First-principles data

According to DFT-r2SCAN, GaCdSbTe(11-20) surface (R3m, No. 160) (4.4 Å film) has an ionization energy of 5.40 eV. According to HSEsol, C14 Laves phase Re2Lu(10-10) surface (4.6 Å film) has a theoretical electronic band gap of 0.00 eV. At the PET-MAD-S 1.6+D3(BJ) (machine-learned potential) level, a neutral Ga monovacancy (site 2 of 3) in ordered In0.25Ga0.75Sb (Pm, No. 6) (32-atom cell, from the pure elements) shows an E_f of 2.33 eV. As measured, AlTa2C (211 MAX phase, P63/mmc) has a band gap of 0 eV (a metal, no gap). According to HSE12s, AlTa2C (Cmcm, No. 63) has a theoretical electronic band gap of 0.00 eV. According to rVV10, Sb substituting for Te (site 2 of 4) in Mo2TiSe2Te4 (P3m1, No. 156) (1 in 16) (remark: doubtful) has a net spin magnetization integrated over the cell of 0.148 μB and a max. atomic spin moment ms of 0.114 μB. According to DFT-PBEsol, a neutral H interstitial in CrCo3 (P63/mmc) (24-atom cell) (remark: doubtful) has a DOS within ~0.4 eV of EF of 1.087 states/eV per atom, a degree of spin polarisation around EF of -8.46 %, a net spin magnetization integrated over the cell of 4.884 μB and a max. atomic spin moment ms of 0.762 μB. According to DFT-HSE06, Cr substituting for Ta in 1T-tantalum disulfide (11.1% Cr) has a DOS within ~0.4 eV of EF of 0.333 states/eV per atom, a degree of spin polarisation around EF of -2.61 %, a net spin magnetization integrated over the cell of 2.478 μB and a max. atomic spin moment ms of 2.801 μB. According to r2SCAN+rVV10, the (111) surface of Sc2CrH6 (Fm-3m) (11.2 Å film) has an ionization energy of 3.18 eV. According to DFT-HSE06, a neutral S monovacancy (site 5 of 10) in TaKS5 (P21/c, No. 14) (56-atom cell) has a theoretical widest band gap in the vicinity of the Fermi level of 1.997 eV and a theoretical HOMO-LUMO gap of 1.997 eV. According to SOGGA, GaAl2Ru12 (I4/m, No. 87) has a mean atomic volume of 13.4 Å^3/atom. According to SOGGA, GaRh2V (I4/mmm, No. 139) has a DOS within ~0.2 eV of EF of 0.901 states/eV per atom, a mean Fermi velocity ⟨vF⟩ of 2.398 10⁵ m/s, a degree of spin polarisation around EF of 44.40 % and a max. atomic spin moment ms of 0.358 μB. At the DFT-PBEsol level, NiCuLaGe2(100) surface (P4/nmm, No. 129) (4.2 Å film) shows a work function of 3.09 eV. According to DFT-PBEsol, PdTiP(001) surface (Pnma, No. 62) (14.6 Å film) has a work function of 3.95 eV. According to DFT-r2SCAN, ZnIrBa2N (P4/mmm, No. 123) (remark: doubtful: two programs disagree under PBEsol) has an E_form of -0.51 eV per atom. At the DFT-HSE06 level, the (11-20) surface of Mg4Rh2SnGe (P-6m2) (6.6 Å film) shows a theoretical electronic band gap of 0.00 eV. At the HISS level, GaAu5Sc6(010) surface (Cmmm, No. 65) (21.4 Å film) shows a theoretical electronic band gap of 0.00 eV. At the DFT-r2SCAN level, a neutral C interstitial defect in gamma′-trinickel aluminide (32-atom cell) shows a maximum host-atom displacement of 0.075 angstrom. According to DFT-PBEsol, Si substituting for As in In7As2Sb5 (C2/m) (1 in 6) (remark: doubtful: it relaxed to a cell whose proportions differ from the given one's by over 8%) has a DOS within ~0.4 eV of EF of 0.531 states/eV per atom. At the PET-OMat-S (machine-learned potential) level, PdScMg2 (F-43m, No. 216) shows a bulk modulus B of 68 GPa. According to DFT-HSE06, AlCu11 (P-62m, No. 189) has a DOS within ~0.4 eV of EF of 0.231 states/eV per atom. At the DFT-PBEsol level, a neutral native Ba interstitial in Pt4SrBa8 (P-1, No. 2) (26-atom cell, from the pure elements) shows an E_f of 0.69 eV. According to HISS, Au substituting for Al in Heusler AlCu2Ti (1 in 8) has a DOS within ~0.4 eV of EF of 0.261 states/eV per atom. At the DFT-PBEsol level, Li substituting for Se (site 1 of 2) in γ-InSe (R3m) (1 in 14) (remark: doubtful: it includes the strain energy of another functional's geometry) shows an energy of substitution of 1.30 eV. According to BLYP, Cu3Pt(0001) surface (P63/mmc, No. 194) (8.4 Å film) (remark: doubtful: it includes the strain energy of another functional's geometry) has a specific surface energy of 1.03 J/m2.